DFT results

compound; symmetry; case; theory; largest shift of a host atom [Å]
Pt5PdSe12; C2/m; neutral Pt interstitial, 36-atom cell; r²SCAN+D3(BJ); 1.403
Sr2RuPt3Ge4; P-4m2; neutral platinum interstitial (Pt(i)), 30-atom cell; r²SCAN; 2.017
Mg3Y2; P4/mmm; neutral magnesium vacancy (VMg) (site 3 of 4), 40-atom cell; r²SCAN; 0.133
Sc2ZrAl5; I4/mmm; neutral zirconium interstitial (Zr(i)), 32-atom cell; r²SCAN; 3.522
SrHfO3; R-3; neutral Li interstitial, 30-atom cell; r²SCAN; 0.281
La3Se2S; P-3m1; neutral selenium interstitial (Se(i)), 24-atom cell; r²SCAN; 2.475
Cd7ZnSe5Te3; Pm; neutral Te interstitial, 32-atom cell; HSE06; 1.646
Rb5CoTeO2; P4/mmm; neutral rubidium vacancy (VRb) (13-fold site), 36-atom cell; r²SCAN; 0.433
Rb2H2SeO2Cl4; Cmc21; neutral interstitial lithium atom (Li(i)), 44-atom cell; PBEsol; 1.260
PdZn7; Fm-3m; neutral O interstitial, 32-atom cell; r²SCAN; 0.190
RbCuCl3 (rubidium copper trichloride); C2/c; neutral interstitial hydrogen atom (H(i)), 40-atom cell; PBEsol; 0.654
SrAg4Ge2; P2/m; neutral silver interstitial (Ag(i)), 28-atom cell; r²SCAN; 1.098
HfPdZn4; P6/mmm; neutral interstitial boron atom (B(i)), 36-atom cell; r²SCAN; 0.489
Cd2ZnSSe2; P3m1; neutral H interstitial, 36-atom cell; r²SCAN; 0.582
Sc6BiO12; R-3; neutral Ar interstitial, 38-atom cell; PBEsol; 2.484
IrO3; R-3c; neutral O interstitial, 32-atom cell; r²SCAN; 0.195